Calculations on a neutral N vacancy (site 3 of 4) in Ge2SiN4 (R3m) (28-atom cell) with DFT (PBEsol) yield an avg. 1NN radial relaxation around the defect (+ outward, − inward) of -0.033 Å and a maximum host-atom displacement Δr_max of 0.172 Å. With DFT (PBE), we obtain for a neutral As monovacancy (site 2 of 5) in Ga3Al3As5Sb (P3m1, trigonal) (36-atom simulation cell) an avg. 1NN radial relaxation around the defect (+ outward, − inward) of -0.196 Å and a maximum host-atom displacement Δr_max of 0.467 Å. Calculations on a neutral Te-on-Zn antisite in HgZnTe2 (R3m) (28-atom cell) with DFT (PBEsol) yield an avg. 1NN radial relaxation around the defect (+ outward, − inward) of 0.271 Å and a maximum host-atom displacement Δr_max of 0.416 Å. With PBE+D3(BJ), we obtain for a neutral W vacancy (site 2 of 2) in W3MoS8 (P-6m2) (48-atom cell) an avg. 1NN radial relaxation around the defect (+ outward, − inward) of -0.002 Å and a maximum host-atom displacement Δr_max of 0.077 Å. With DFT (PBE), we obtain for a neutral Mg-on-Te antisite (site 1 of 5) in Mg2HgZn2Te5 (Cm) (30-atom cell) an avg. 1NN radial relaxation around the defect (+ outward, − inward) of -0.019 Å and a maximum host-atom displacement Δr_max of 1.886 Å. Calculations on a neutral Si antisite on the Ge site in WGe2SiO8 (Immm, orthorhombic) (24-atom simulation cell) with DFT (PBE) yield an avg. 1NN radial relaxation around the defect (+ outward, − inward) of -0.095 Å and a maximum host-atom displacement Δr_max of 0.148 Å. With DFT (PBEsol), we obtain for a neutral Au monovacancy (11-fold site) in Li4Au2SiSn (R3m, rhombohedral) (32-atom simulation cell) an avg. 1NN radial relaxation around the defect (+ outward, − inward) of -0.042 Å and a maximum host-atom displacement Δr_max of 0.223 Å. Calculations on a neutral Zn monovacancy in wurtzite ZnS (36-atom simulation cell) with DFT (PBE) yield an avg. 1NN radial relaxation around the defect (+ outward, − inward) of -0.012 Å and a maximum host-atom displacement Δr_max of 0.071 Å. With DFT (PBEsol), we obtain for a neutral Si antisite on the C site (site 1 of 3) in C3Si3N8 (Pm, monoclinic) (42-atom simulation cell) an avg. 1NN radial relaxation around the defect (+ outward, − inward) of 0.189 Å and a maximum host-atom displacement Δr_max of 0.205 Å. Calculations on a neutral Zn monovacancy in chalcopyrite-type ZnSiP2 (32-atom simulation cell) with DFT-LDA yield an avg. 1NN radial relaxation around the defect (+ outward, − inward) of -0.150 Å and a maximum host-atom displacement Δr_max of 0.160 Å. With rev-vdW-DF2, we obtain for a neutral Te vacancy (site 2 of 3) in Mo2STe3 (P3m1) (24-atom cell) an avg. 1NN radial relaxation around the defect (+ outward, − inward) of -0.091 Å and a maximum host-atom displacement Δr_max of 0.117 Å. With r2SCAN meta-GGA, we obtain for a neutral Se monovacancy in sulvanite-type Cu3TaSe4 (32-atom simulation cell) an avg. 1NN radial relaxation around the defect (+ outward, − inward) of -0.241 Å and a maximum host-atom displacement Δr_max of 0.371 Å. With DFT (PBE), we obtain for a neutral Si monovacancy (site 1 of 6) in GeSi11 (C2, monoclinic) (36-atom simulation cell) an avg. 1NN radial relaxation around the defect (+ outward, − inward) of -0.204 Å and a maximum host-atom displacement Δr_max of 0.387 Å. With DFT-LDA, we obtain for a neutral Cu monovacancy in copper indium telluride CuInTe2 (I-42d, tetragonal) (32-atom simulation cell) an avg. 1NN radial relaxation around the defect (+ outward, − inward) of -0.143 Å and a maximum host-atom displacement Δr_max of 0.143 Å. Calculations on a neutral S-on-Se antisite (site 3 of 3) in WMo3Se3S3Te2 (Pm) (24-atom cell) with PBE+D3(BJ) yield an avg. 1NN radial relaxation around the defect (+ outward, − inward) of -0.025 Å and a maximum host-atom displacement Δr_max of 0.038 Å. With DFT (PBEsol), we obtain for a neutral C antisite on the N site in Zr2CN (P4/nmm, tetragonal) (32-atom simulation cell) an avg. 1NN radial relaxation around the defect (+ outward, − inward) of -0.012 Å and a maximum host-atom displacement Δr_max of 0.024 Å. Calculations on a neutral Li monovacancy (next to 4 Fe and 5 P) in lithium molybdenum iron phosphide Li4MoFe3P4 (Amm2, orthorhombic) (24-atom simulation cell) with DFT (PBE) yield an avg. 1NN radial relaxation around the defect (+ outward, − inward) of -0.010 Å and a maximum host-atom displacement Δr_max of 0.053 Å. Calculations on a neutral N vacancy in Ge3N4 (I-43d) (28-atom cell) with DFT (PBE) yield an avg. 1NN radial relaxation around the defect (+ outward, − inward) of -0.082 Å and a maximum host-atom displacement Δr_max of 0.122 Å. With DFT (PBE), we obtain for a neutral Nb antisite on the Ta site in TaNbCo4 intermetallic (F-43m, cubic) (24-atom simulation cell) an avg. 1NN radial relaxation around the defect (+ outward, − inward) of 0.002 Å and a maximum host-atom displacement Δr_max of 0.009 Å. Calculations on a neutral Sb antisite on the Bi site in bismuth antimonide BiSb (R3m, rhombohedral) (32-atom simulation cell) with DFT (PBEsol) yield an avg. 1NN radial relaxation around the defect (+ outward, − inward) of -0.044 Å and a maximum host-atom displacement Δr_max of 0.073 Å. Calculations on a neutral Si monovacancy in tetragonal WSi2 (I4/mmm, tetragonal) (27-atom simulation cell) with DFT-LDA yield an avg. 1NN radial relaxation around the defect (+ outward, − inward) of -0.013 Å and a maximum host-atom displacement Δr_max of 0.138 Å. With DFT (PBEsol), we obtain for a neutral Ni antisite on the Si site (next to 2 Ir, 4 Ni and 6 Si) in iridium nickel silicide IrNiSi2 (Pmm2, orthorhombic) (32-atom simulation cell) an avg. 1NN radial relaxation around the defect (+ outward, − inward) of -0.016 Å and a maximum host-atom displacement Δr_max of 0.151 Å. With DFT (PBE), we obtain for a neutral Si antisite on the Sn site in HfSnSi2O8 (I-4m2, tetragonal) (48-atom simulation cell) an avg. 1NN radial relaxation around the defect (+ outward, − inward) of -0.076 Å and a maximum host-atom displacement Δr_max of 0.318 Å. Calculations on a neutral In monovacancy (next to 2 As and 2 P) in In3PAsSb (Imm2, orthorhombic) (30-atom simulation cell) with r2SCAN meta-GGA yield an avg. 1NN radial relaxation around the defect (+ outward, − inward) of -0.205 Å and a maximum host-atom displacement Δr_max of 0.312 Å. With DFT (PBEsol), we obtain for a neutral Se monovacancy in Li3PS2Se2 (C2, monoclinic) (32-atom simulation cell) an avg. 1NN radial relaxation around the defect (+ outward, − inward) of 0.069 Å and a maximum host-atom displacement Δr_max of 1.055 Å. With r2SCAN meta-GGA, we obtain for a neutral As-on-In antisite (next to 1 As and 3 Sb) in In3Ga2As3Sb2 (Cm) (30-atom cell) an avg. 1NN radial relaxation around the defect (+ outward, − inward) of -0.020 Å and a maximum host-atom displacement Δr_max of 0.081 Å. With r2SCAN meta-GGA, we obtain for a neutral B monovacancy in Al3BN4 (Cmc21, orthorhombic) (32-atom simulation cell) an avg. 1NN radial relaxation around the defect (+ outward, − inward) of 0.296 Å and a maximum host-atom displacement Δr_max of 0.355 Å. Calculations on a neutral S monovacancy in Al4TeSe2S (P3m1, trigonal) (32-atom simulation cell) with PBE+D3(BJ) yield an avg. 1NN radial relaxation around the defect (+ outward, − inward) of -0.215 Å and a maximum host-atom displacement Δr_max of 0.215 Å. With DFT-LDA, we obtain for a neutral Si vacancy (site 1 of 3) in GeSi3C3Sn (P3m1) (32-atom cell) an avg. 1NN radial relaxation around the defect (+ outward, − inward) of 0.224 Å and a maximum host-atom displacement Δr_max of 0.251 Å. Calculations on a neutral Ti monovacancy in barium titanium oxide BaTiO3 (Pm, monoclinic) (30-atom simulation cell) with DFT (PBEsol) yield an avg. 1NN radial relaxation around the defect (+ outward, − inward) of 0.190 Å and a maximum host-atom displacement Δr_max of 0.335 Å. With DFT (PBEsol), we obtain for a neutral Zn vacancy in MgZnO2 (Cmmm) (32-atom cell) an avg. 1NN radial relaxation around the defect (+ outward, − inward) of 0.261 Å and a maximum host-atom displacement Δr_max of 0.346 Å. Calculations on a neutral Se monovacancy in nickel selenide NiSe (R3m, rhombohedral) (30-atom simulation cell) with DFT (PBEsol) yield an avg. 1NN radial relaxation around the defect (+ outward, − inward) of 0.063 Å and a maximum host-atom displacement Δr_max of 0.128 Å.